Calculated properties

r2SCAN meta-GGA gives ordered ZrPtSi0.25Ge0.75 in No. 6 an average distance from Si to its 9 nearest neighbors of 2.670 Å and an average distance from Ge to its 9 nearest neighbors of 2.714 Å.
r2SCAN meta-GGA predicts that ordered TiIrSi0.25Ge0.75 in No. 6 has an average distance from Si to its 9 nearest neighbors of 2.573 Å and an average distance from Ge to its 9 nearest neighbors of 2.613 Å.
r2SCAN meta-GGA gives ordered ZrSn0.25Si0.25Ge0.5 in No. 8 an average distance from Si to its 9 nearest neighbors of 2.775 Å and an average distance from Sn to its 9 nearest neighbors of 2.902 Å.